Relaxed structures from a DFT study of randomly placed B atoms on Si sites in CoSi (P213); 6.2 per 100 lattice sites, or 12% of the Si sites, begun with parallel moments

They can include metastable forms, forms that only their symmetry keeps from distorting, and reference structures, such as a clean host or a free molecule. Many lattices were held, and may come from another functional. Learned potentials proposed many of the starting structures, and made any amorphous part.

A periodic cell (12 B, 96 Co and 84 Si atoms, net moment 4.2 μB), relaxed in PBEsol with the lattice free:
192
Lattice="-0.0295 -8.687 -8.6836 -0.0142 -8.6886 8.6852 -13.0246 -0.0328 -0.0115" pbc="T T T"
Si -10.174 -8.036 -7.215
Si -5.866 -8.031 -7.224
Si -1.56 -7.976 -7.183
Co -0.679 -10.223 -7.119
Co -7.169 -9.368 -5.963
Co -11.5 -9.355 -5.889
Si -12.367 -7.212 -5.852
Si -12.386 -11.567 -5.818
Si -3.747 -11.554 -5.802
Co -2.847 -9.327 -5.84
Si -8.005 -7.233 -5.843
Si -3.696 -7.223 -5.825
Co -5.914 -11.543 -4.957
Si -9.376 -9.412 -5.032
Si -5.049 -9.411 -5.011
Si -0.741 -9.367 -4.99
Co -10.245 -7.169 -4.992
Co -1.571 -7.135 -4.97
Si -5.024 -5.081 -5.018
Co -10.243 -11.552 -4.91
Co -1.682 -11.44 -4.901
Co -5.886 -7.214 -4.89
Co -3.802 -12.612 -3.807
Co -12.424 -12.429 -3.712
Co -8.161 -12.426 -3.672
Si -7.195 -10.194 -3.681
Co -12.422 -8.085 -3.724
Co -8.064 -8.101 -3.719
Si -11.562 -5.845 -3.685
Co -8.062 -3.741 -3.717
Co -3.746 -3.745 -3.702
Si -11.576 -10.233 -3.646
B -2.911 -10.062 -3.637
Co -3.801 -8.122 -3.64
Si -7.187 -5.878 -3.628
Si -2.901 -5.893 -3.631
Si -5.852 -12.4 -2.878
Si -1.565 -12.367 -2.884
B -10.171 -12.307 -2.894
Co -4.893 -10.28 -2.867
Si -10.193 -8.041 -2.862
Si -1.557 -8.02 -2.868
Si -1.512 -3.668 -2.859
Co -0.654 -14.569 -2.771
Co -9.37 -10.316 -2.805
Co -0.717 -10.242 -2.817
B -5.78 -7.996 -2.848
Co -9.332 -5.903 -2.811
Co -0.663 -5.889 -2.803
Si -10.172 -3.692 -2.846
Si -5.871 -3.658 -2.833
Co -9.267 -14.67 -2.727
Co -4.966 -6.056 -2.732
Co -2.844 -13.719 -1.653
Co -7.171 -13.679 -1.551
Co -11.411 -13.588 -1.613
Si -3.669 -11.59 -1.551
Co -7.092 -9.289 -1.638
Co -2.848 -9.32 -1.609
Si -12.357 -15.883 -1.49
Si -3.71 -15.877 -1.504
Si -8.045 -11.557 -1.493
Si -12.355 -11.536 -1.513
Co -11.504 -9.349 -1.541
B -3.688 -7.317 -1.459
Si -12.385 -7.24 -1.486
Si -7.98 -7.209 -1.528
Co -11.52 -5.006 -1.549
Co -2.847 -4.995 -1.547
Co -7.17 -4.917 -1.53
Si -12.356 -2.882 -1.505
Si -3.701 -2.856 -1.477
B -7.997 -2.863 -1.423
Si -5.012 -9.32 -0.795
Co -5.999 -15.842 -0.684
Si -5.024 -13.756 -0.718
Si -9.37 -13.705 -0.701
Si -0.743 -13.685 -0.671
Co -5.883 -11.492 -0.664
Si -9.387 -9.38 -0.688
Si -0.692 -9.399 -0.677
Co -5.878 -7.159 -0.671
Co -1.643 -7.18 -0.668
Si -9.374 -5.017 -0.696
Si -5.039 -5.049 -0.683
Si -0.724 -5.042 -0.67
Si -9.297 -0.738 -0.694
Si -5.083 -0.679 -0.655
Co -10.221 -15.843 -0.637
Co -1.652 -15.747 -0.57
Co -1.582 -11.492 -0.643
Co -10.307 -11.429 -0.583
Co -10.236 -7.162 -0.639
Co -10.217 -2.82 -0.642
Co -1.557 -2.804 -0.623
Co -6.067 -2.726 -0.611
Co -12.442 -16.754 0.615
Co -8.057 -16.786 0.574
Co -3.756 -16.72 0.61
Si -7.248 -14.544 0.645
Co -3.685 -12.51 0.6
Co -12.41 -12.396 0.593
Co -8.088 -12.397 0.632
Si -7.188 -10.178 0.645
Co -12.393 -8.173 0.635
Co -8.047 -8.064 0.603
Co -3.717 -8.05 0.562
Co -12.418 -3.744 0.637
Co -8.058 -3.668 0.551
Co -3.757 -3.707 0.625
Si -11.552 -14.51 0.657
B -2.933 -14.523 0.734
B -11.595 -10.212 0.726
Si -2.863 -10.193 0.665
Si -11.555 -5.877 0.682
Si -7.191 -5.827 0.675
Si -2.901 -5.846 0.669
Si -11.531 -1.518 0.674
Si -2.877 -1.484 0.699
B -7.258 -1.441 0.671
Co -9.345 -14.584 1.54
Co -4.955 -14.606 1.491
Co -0.667 -14.568 1.522
Si -5.829 -12.383 1.46
Si -1.484 -12.367 1.494
Si -10.269 -12.297 1.485
Co -9.322 -10.246 1.521
Co -4.969 -10.237 1.51
Si -10.185 -8.063 1.473
Si -5.822 -8.004 1.467
Si -1.504 -8.025 1.488
Co -9.316 -5.9 1.545
Si -10.167 -3.678 1.493
Si -1.528 -3.657 1.518
Si -5.88 -3.642 1.482
Co -9.24 -1.565 1.501
Co -5.011 -1.556 1.52
Co -0.506 -10.306 1.568
Co -4.999 -5.853 1.599
Co -0.66 -5.901 1.554
Co -2.844 -13.724 2.724
Co -11.504 -9.424 2.717
Co -7.148 -13.703 2.79
Co -11.549 -13.611 2.793
Si -8.02 -11.561 2.848
Si -3.676 -11.577 2.83
Co -7.14 -9.331 2.796
Co -2.809 -9.314 2.786
Si -7.999 -7.209 2.85
Co -11.491 -5.005 2.807
Co -7.088 -4.993 2.843
Co -2.82 -4.976 2.822
Si -7.996 -2.892 2.839
B -12.3 -11.598 2.862
Si -12.364 -7.251 2.853
Si -3.673 -7.134 2.901
Si -9.398 -13.723 3.65
Si -0.728 -13.683 3.636
B -5.058 -5.102 3.606
Co -10.297 -11.512 3.687
Co -5.886 -11.517 3.7
Co -1.557 -11.487 3.687
Si -9.379 -9.414 3.662
Si -5.032 -9.372 3.65
Si -0.67 -9.391 3.652
Co -10.231 -7.198 3.717
Co -5.861 -7.095 3.698
Si -9.371 -5.071 3.708
Si -0.728 -5.017 3.705
Co -1.6 -7.093 3.777
Co -12.425 -12.392 4.893
Si -11.563 -10.207 4.999
Si -2.872 -10.185 5.018
Co -12.41 -8.086 4.975
Co -8.065 -8.088 4.97
Co -3.733 -8.055 4.967
Si -7.179 -5.853 5.044
Si -11.496 -5.845 5.037
B -2.937 -5.837 5.011
Si -7.205 -10.222 5.058
Si -5.874 -7.998 5.818
Co -4.915 -5.905 5.808
Co -9.271 -10.326 5.933
Co -5.006 -10.233 5.9
Co -0.665 -10.22 5.893
Si -10.138 -8.052 5.87
Si -1.539 -7.959 5.853
Co -11.489 -9.352 7.141
Co -7.191 -9.273 7.144
Co -2.829 -9.315 7.158
B -7.988 -7.288 7.236
Si -0.712 -9.347 8.019

A periodic cell (12 B, 96 Co and 84 Si atoms, net moment 3.3 μB), relaxed in PBEsol with the lattice free:
192
Lattice="4.3431 -8.6876 4.3343 13.0367 4.35 0.0051 -0.0013 4.369 13.0546" pbc="T T T"
Co 4.987 0.668 0.565
Si 10.156 2.864 0.633
Co 3.714 -1.523 1.53
Si 2.875 0.711 1.495
Si 7.219 0.675 1.468
Si 11.511 0.672 1.453
Co 8.061 2.79 1.541
Co 12.377 2.801 1.534
Co 10.205 -0.655 2.704
Si 9.356 -2.852 2.835
Si 5.062 -2.844 2.815
Co 1.545 -0.621 2.808
Co 5.91 -0.609 2.785
Co 14.558 -0.61 2.807
Co 10.225 3.709 2.809
Si 5.057 1.523 2.874
Si 9.374 1.471 2.863
Si 13.689 1.498 2.869
Si 3.683 -5.016 3.631
Si 8.049 -5.015 3.64
Co 2.802 -2.795 3.712
Co 7.166 -2.8 3.679
Co 15.832 -2.779 3.699
Si 3.675 -0.662 3.665
Si 8.054 -0.701 3.651
Si 12.255 -0.656 3.727
Co 2.851 1.626 3.717
Si 8.011 3.647 3.686
Si 12.343 3.66 3.687
Co 11.406 -2.724 3.768
Co 7.186 1.488 3.805
Co 11.476 1.525 3.782
Co 4.981 -8.047 4.966
Si 5.87 -5.808 5.018
Si 10.168 -5.829 5
Co 5.004 -3.701 4.958
Co 9.338 -3.692 4.957
Co 13.651 -3.691 4.955
Si 1.465 -1.496 5.042
Si 5.905 -1.453 5.011
Si 14.505 -1.457 5.018
Co 0.631 0.641 4.978
Co 4.998 0.633 4.983
Co 9.346 0.56 4.999
Co 13.58 0.662 5.022
Si 5.825 2.844 5.025
B 10.179 -1.416 5.077
Si 10.17 2.815 5.079
Si 2.854 -3.648 5.834
Si 7.243 -3.627 5.845
Si 11.519 -3.632 5.828
Si 15.884 -3.649 5.827
Co 8.158 -1.491 5.847
Si 2.856 0.695 5.838
B 7.316 0.698 5.804
B 11.566 0.711 5.765
Co 3.727 -5.862 5.877
Co 3.739 -1.523 5.884
Co 12.375 -1.515 5.886
Co 8.03 2.733 5.901
Co 3.723 2.823 5.88
Co 12.353 2.774 5.95
Si 11.557 5.022 5.878
Co 8.074 -5.833 5.952
Co 10.317 -0.576 6.996
Co 10.243 -4.974 7.149
Co 5.991 -0.556 7.075
Co 5.848 3.809 7.148
Si 5.047 -7.17 7.194
Co 5.974 -4.951 7.179
Si 5.069 -2.825 7.189
Si 9.39 -2.842 7.154
Si 13.706 -2.836 7.2
Co 1.511 -0.627 7.155
Co 14.572 -0.606 7.155
Si 0.641 1.476 7.212
Si 5.069 1.516 7.174
Si 9.407 1.48 7.186
Si 13.687 1.523 7.238
Co 10.295 3.711 7.205
B 12.32 3.619 7.94
Si 3.679 -5.005 8.009
B 7.99 -5.04 7.959
Si 3.674 -0.657 8
Si 8.071 -0.642 7.961
Si 12.339 -0.614 7.987
Si 3.661 3.696 7.997
Si 8.007 3.676 8.009
Co 2.815 -2.784 8.055
Co 7.19 -2.761 8.057
Co 11.486 -2.774 8.052
Co 15.838 -2.788 8.069
Co 7.163 1.55 8.06
Co 2.79 1.552 8.066
Co 11.52 1.636 8.093
Co 11.48 5.888 8.077
Co 9.256 -3.776 9.216
Co 4.978 -3.684 9.327
Co 13.656 -3.722 9.345
Co 4.997 0.642 9.316
Co 9.349 0.622 9.338
Co 13.564 4.891 9.278
Si 5.861 -5.8 9.373
Si 5.876 -1.473 9.371
Si 10.18 -1.511 9.394
Si 14.52 -1.469 9.391
Co 13.641 0.653 9.36
Si 14.483 2.837 9.385
Si 1.459 2.861 9.37
Si 5.844 2.887 9.374
Si 10.216 2.879 9.424
Co 9.3 4.992 9.354
Si 7.229 -3.674 10.181
Si 11.498 -3.647 10.167
Co 3.719 -1.524 10.237
Co 16.738 -1.507 10.243
Si 2.829 0.675 10.178
Si 7.231 0.672 10.2
Si 11.546 0.707 10.248
Si 15.857 0.73 10.21
Co 3.714 2.812 10.232
Co 8.054 2.813 10.25
Si 11.507 5.018 10.184
Si 7.182 5.066 10.207
Co 8.145 -1.614 10.311
Co 12.395 -1.523 10.251
Co 12.388 7.162 10.251
Co 12.456 2.735 10.376
Co 5.857 -4.958 11.504
Co 5.908 -0.625 11.511
Co 10.213 -0.621 11.529
Co 14.518 -0.529 11.518
Co 1.527 3.722 11.495
Co 14.554 3.707 11.507
Co 5.845 3.803 11.506
Co 10.197 3.779 11.538
Si 13.68 5.827 11.541
Si 5.011 -2.838 11.573
B 9.406 -2.847 11.639
Si 13.703 -2.839 11.566
Si 5.036 1.51 11.561
Si 9.342 1.528 11.62
B 13.775 1.493 11.629
B 9.389 5.758 11.583
Si 8.001 3.694 12.348
Si 12.337 8.061 12.342
Co 7.155 -2.798 12.425
Co 11.43 -2.782 12.379
Si 3.648 -0.685 12.375
Si 8.025 -0.715 12.417
Si 16.645 -0.654 12.391
Si 12.324 -0.633 12.379
Co 2.793 1.556 12.405
Si 3.661 3.713 12.35
Si 12.316 3.67 12.41
Co 7.098 5.909 12.386
Co 11.383 5.92 12.362
Co 7.15 1.521 12.497
Co 15.767 1.532 12.463
Co 11.37 1.638 12.531
Co 9.323 -3.668 13.597
Co 13.63 0.688 13.621
Co 9.331 4.974 13.613
Co 4.885 -3.69 13.706
Si 5.866 -1.473 13.742
Si 10.181 -1.493 13.745
Si 14.536 -1.454 13.739
Co 4.983 0.633 13.686
Co 9.228 0.631 13.741
Si 1.48 2.877 13.727
Si 5.846 2.869 13.733
Si 14.48 2.86 13.728
Co 13.648 5.011 13.683
B 10.108 2.94 13.757
Si 7.224 -3.656 14.547
Si 2.853 0.698 14.538
B 7.251 0.788 14.52
B 15.903 0.763 14.483
Co 8.099 2.792 14.531
Co 3.67 -1.581 14.573
Si 11.51 0.731 14.571
Co 12.357 2.834 14.616
Co 8.146 -1.615 14.674
Co 12.482 -1.575 14.661
Co 10.248 -0.631 15.842
Co 5.981 -0.548 15.775
Co 14.635 -0.491 15.754
Si 5.016 -2.829 15.887
Si 13.711 1.546 15.88
B 9.422 -2.859 15.955
Si 12.382 -0.671 16.702
Co 7.157 -2.753 16.75

A periodic cell (12 B, 96 Co and 84 Si atoms, net moment 5.6 μB), relaxed in PBEsol with the lattice free:
192
Lattice="-0.0148 -8.6857 -8.6885 0.0014 -8.6894 8.6922 -13.0227 -4.3538 -0.0112" pbc="T T T"
Co -12.41 -12.424 -8.065
Si -2.893 -10.186 -8.011
B -10.092 -12.34 -7.254
Co -9.361 -10.32 -7.151
Co -5.047 -10.325 -7.181
Si -1.539 -7.994 -7.193
Co -0.651 -10.214 -7.13
Co -11.385 -13.605 -5.976
Si -12.327 -11.553 -5.87
Si -8.013 -11.596 -5.888
Co -7.152 -9.337 -5.898
Co -2.861 -9.267 -5.883
Si -3.709 -11.52 -5.828
B -3.648 -7.25 -5.752
Si -9.29 -13.712 -5.112
Si -5.02 -9.368 -5.064
Si -5.086 -13.672 -5.047
Co -10.209 -11.507 -4.985
Co -5.921 -11.501 -5.012
Si -9.363 -9.39 -5.027
Si -0.73 -9.34 -5.015
Co -1.639 -7.151 -5.019
Co -5.802 -7.055 -4.973
Co -1.631 -11.402 -4.927
Co -3.701 -8.094 -3.775
Co -12.393 -16.738 -3.726
Si -11.508 -14.506 -3.696
Si -2.885 -14.523 -3.666
Co -7.983 -12.516 -3.738
Co -12.382 -12.401 -3.747
Co -3.712 -12.383 -3.728
Si -11.536 -10.18 -3.661
Si -7.192 -10.202 -3.669
B -2.906 -10.109 -3.657
Co -12.489 -8.068 -3.678
Co -8.037 -8.052 -3.728
Si -2.931 -5.838 -3.728
B -7.198 -14.535 -3.542
Si -10.15 -16.703 -2.861
Co -9.225 -14.572 -2.854
Si -10.127 -12.36 -2.872
Si -5.821 -12.368 -2.885
Si -1.525 -12.318 -2.857
Co -4.91 -10.215 -2.859
Si -5.829 -7.994 -2.866
Si -1.511 -8.015 -2.894
B -1.473 -3.646 -2.858
Co -5.01 -14.589 -2.823
Co -0.647 -14.575 -2.797
Co -9.302 -10.211 -2.753
Co -0.639 -10.217 -2.821
Si -10.157 -8.018 -2.835
Co -4.99 -5.865 -2.764
Co -0.654 -5.888 -2.798
Co -11.46 -13.661 -1.553
Co -7.135 -13.698 -1.593
Co -7.146 -9.314 -1.554
Co -2.824 -9.331 -1.62
Co -2.762 -4.918 -1.644
Si -3.63 -2.874 -1.594
Co -7.149 -18.057 -1.549
Co -11.466 -18.026 -1.535
Si -12.344 -15.887 -1.504
Si -7.982 -15.907 -1.505
Si -3.685 -15.905 -1.498
Co -2.811 -13.678 -1.533
Si -12.319 -11.53 -1.506
Si -7.988 -11.541 -1.479
Si -3.65 -11.535 -1.525
Co -11.411 -9.331 -1.512
Si -12.371 -7.23 -1.491
Si -8.041 -7.192 -1.47
Si -3.675 -7.182 -1.517
Co -7.207 -4.879 -1.53
B -9.377 -9.414 -0.766
Si -9.339 -18.114 -0.661
Si -5.036 -18.099 -0.693
Si -9.337 -13.715 -0.693
Si -5.02 -13.733 -0.675
Si -0.693 -13.715 -0.666
Si -5.042 -9.356 -0.704
Si -0.694 -9.354 -0.698
Si -9.363 -5.032 -0.691
Si -0.681 -5.001 -0.707
Co -10.209 -15.846 -0.641
Co -5.878 -15.841 -0.606
Co -1.561 -15.845 -0.634
Co -5.864 -11.506 -0.648
Co -1.547 -11.481 -0.625
Co -10.16 -11.424 -0.627
Co -10.218 -7.178 -0.625
Co -5.994 -7.073 -0.587
Co -1.558 -7.133 -0.646
Si -5.114 -4.994 -0.638
Co -5.957 -2.836 -0.616
Co -1.567 -2.82 -0.643
Co -8.142 -8.194 0.543
Co -12.408 -16.758 0.643
Co -8.053 -16.76 0.648
Co -3.745 -16.76 0.644
Co -12.386 -12.401 0.618
Co -3.731 -12.411 0.636
Co -12.383 -8.068 0.639
Co -3.739 -8.035 0.607
B -7.18 -5.663 0.634
Co -8.065 -3.741 0.577
Co -3.783 -3.693 0.612
Si -11.545 -18.913 0.701
Si -7.242 -18.917 0.673
Si -2.879 -14.557 0.728
Si -11.541 -14.535 0.677
Si -7.162 -14.531 0.719
Co -8.034 -12.426 0.659
Si -11.478 -10.173 0.695
Si -7.207 -10.229 0.679
Si -2.868 -10.166 0.677
Si -11.489 -5.824 0.671
Si -2.875 -5.799 0.656
B -5.801 -3.663 1.359
Si -10.178 -16.717 1.497
Si -5.81 -16.697 1.536
Co -9.308 -14.584 1.544
Si -10.15 -12.362 1.507
Si -5.83 -12.348 1.52
Si -1.528 -12.345 1.531
Co -4.989 -10.215 1.528
Si -10.14 -8.041 1.48
Si -5.897 -7.966 1.469
Si -1.506 -8.002 1.495
Co -9.19 -5.876 1.455
Co -5.003 -5.875 1.519
Co -0.63 -5.869 1.542
Si -1.508 -3.645 1.499
Co -0.66 -14.562 1.577
Co -9.225 -10.324 1.639
Co -0.661 -10.236 1.566
Co -4.916 -14.597 1.713
Co -7.058 -4.921 2.55
Co -11.508 -18.007 2.822
Co -11.507 -13.685 2.808
Co -2.856 -13.642 2.824
Co -11.46 -9.325 2.82
Co -7.136 -9.319 2.786
Co -2.82 -9.325 2.825
Si -12.328 -7.171 2.848
Si -7.976 -7.172 2.807
Co -2.817 -4.956 2.8
Si -12.389 -15.896 2.889
Si -7.966 -15.871 2.866
Co -7.079 -13.626 2.852
Si -12.343 -11.551 2.853
B -7.945 -11.608 2.894
Si -3.713 -11.531 2.891
Si -3.7 -7.187 2.857
B -5.043 -13.755 3.644
Si -9.359 -13.701 3.639
Co -10.226 -15.85 3.728
Si -0.761 -13.709 3.724
Co -10.204 -11.493 3.723
Co -5.958 -11.494 3.684
Si -9.313 -9.404 3.686
Si -5.026 -9.382 3.656
Si -0.741 -9.402 3.721
Co -10.185 -7.139 3.689
Co -1.555 -7.148 3.712
Si -0.693 -5.001 3.673
Co -5.96 -7.057 3.751
Co -1.678 -11.493 3.914
Co -3.849 -12.488 4.897
Co -8.054 -12.376 4.882
Si -11.568 -14.552 5.026
Si -7.16 -14.488 5.036
Co -12.396 -12.421 4.98
Si -11.509 -10.199 5.041
Si -7.203 -10.198 5.017
Co -3.704 -8.122 4.972
Co -8.022 -8.035 4.958
B -2.914 -10.143 5.073
Si -5.889 -12.334 5.818
Co -4.921 -10.252 5.832
Si -5.848 -8.01 5.828
Si -1.5 -8.042 5.824
Co -9.3 -14.573 5.866
Si -10.128 -12.372 5.869
Co -0.718 -10.331 5.891
Co -9.239 -10.323 5.961
Co -11.494 -13.695 7.135
Co -2.818 -9.367 7.075
Si -12.323 -11.56 7.202
B -7.965 -11.566 7.308
Si -0.699 -9.386 8.002
Co -10.189 -11.547 8.136
